First-principles data

Compound	Space group	System	Method	Remark	Work function φ [eV]
MgY2S3	P-3m1, No. 164	(10-10) facet, 9.8 Å film	LDA	-	3.88
Sr2Ni4GeSi	P-3m1	(10-10) surface, 3.5 Å film	WC	-	3.09
Ca3Ga2Ge4	C2/m, No. 12	(010) facet, 8.2 Å film	r²SCAN	doubtful: the cells may differ in a second way, such as a distortion that only some of them made, so their differences needn't come from the stated change	3.51
SrPtAl2	R-3m	(11-20) surface, 4.3 Å film	HSE	-	2.56
MnIr3Al2	P-3m1	(10-10) surface, 7.3 Å film	GGA-PBEsol	-	4.80
PtNi4	I4/m, No. 87	(110) facet, 4.0 Å film	rMS-RPBEl	-	4.08
Mg3AuAg2	P4/mmm, No. 123	(101) facet, 9.3 Å film	mBEEF	-	3.74
HfFeP	Pnma, No. 62	(100) facet, 15.5 Å film	GGA-PBEsol	-	4.82
Hf2TiNbN4	R3m, No. 160	(11-20) facet, 7.8 Å film	r²SCAN	-	3.42
Ti3CuAl2	P2/m	(001) surface, 6.8 Å film	HSE	-	4.18
PdTi2Ge2	P4/mbm	(100) surface, 9.6 Å film	optB88-vdW	-	3.62
Sc4Au3In	R-3m, No. 166	(11-20) facet, 7.2 Å film	HSE	-	3.81
CsCo2P2	I4/mmm, No. 139	(100) facet, 7.3 Å film	MGGAC	-	3.75
Sr2Au	Pnnm	(001) surface, 11.2 Å film	optB88-vdW	-	2.92
RuNi2Cu2	R-3m, No. 166	(11-20) facet, 6.4 Å film	GGA-PBEsol	-	4.65
InGa3	-	(100)-oriented film, about 8 Å thick ({110} on the underlying tetragonal axes), with Sn for the outermost Ga	GGA-PBEsol	-	4.17
Ta4Nb4Mo	-	(110)-oriented film, about 14 Å thick (on the ordered crystal's own axes), with Ti for the outermost Nb	HSE	doubtful	4.21
BaSrPtZn	R3m, No. 160	(11-20) facet, 4.4 Å film	HSE	-	2.48
Sc2RuSn	P4/mmm	(110) surface, 9.1 Å film	SCAN+rVV10	-	4.09
Nb4SbSe8	F-43m, No. 216	(001) facet, 15.8 Å film	HSE	-	4.91
Ta2W3S10	Cm, No. 8	2D form, 1 layer	vdW-DF-C09	-	5.96
CoGaGe	P4/nmm, No. 129	(001) facet, 10.9 Å film	r²SCAN	-	4.61
Th2Al2C3	Pnnm, No. 58	(010) facet, 11.5 Å film	HSE	-	2.95
TaMo7	R-3m, No. 166	(10-10) facet, 5.1 Å film	r²SCAN	-	4.08
Pd7Cu4Ga	P-3m1, No. 164	(10-10) facet, 3.7 Å film	r²SCAN	-	4.70
TiIr3	P63/mmc, No. 194	(0001) facet, 8.8 Å film	r2SCAN+SOC	-	4.99
NbCu2	P6/mmm, No. 191	(11-20) facet, 10.6 Å film	optB86b-vdW	-	4.96
Ba3Al2Ge2	Immm	(100) surface, 6.5 Å film	r²SCAN	-	2.49
ScZr8	-	(10-10)-oriented film, about 7 Å thick ({11-20} on the underlying hexagonal axes)	WC	-	4.24
Zr2FeSi2	P4/mbm, No. 127	(100) facet, 9.2 Å film	optB88-vdW	-	3.59
Au2Sb	P63/mmc	(11-20) surface, 8.3 Å film	GGA-PBEsol	-	4.72
LiMgPtSb	F-43m, No. 216	(110) facet, 6.9 Å film	HSE	-	2.37